Computed values

- thermal Rh ALD on Rh(111) (Rh(COD)Cp/purge/CH3CH2I/purge/H2/purge), doses: 10 Pa for 2 s then 100 Pa for 10 s then 100 Pa for 10 s, with 5 s purges, cod: 1,5-cyclooctadiene: a mean-field microkinetic model on optB88-vdW//rev-vdW-DF2 (worse than guessing on published processes) (remark: this model missed its lab check; the model has no sink for the precursor's carbon, so any that stays limits growth; no growth of Rh; that may be false, as this functional puts deposition too far uphill) net Rh deposition per ALD cycle at 100 °C 0.00 atoms/nm²